Sr4Zn (space group I4/mmm), +2.4% biaxial strain in the (100) plane by BEEF-vdW → computed bandgap energy 0.0 eV
Tl$_{2}$SeCl$_{4}$Br$_{2}$ (space group I4/mmm, no. 139), under biaxial strain of -1.5% in the (001) plane by DSH → computed bandgap energy 3.6 eV
WAl$_{5}$ (space group R32, no. 155), under biaxial strain of -2% in the (10-10) plane by HSE06 → computed bandgap energy 0.0 eV
Li$_{2}$AlH$_{5}$ (space group P4/mmm, no. 123) by optB88-vdW → computed bandgap energy 1.9 eV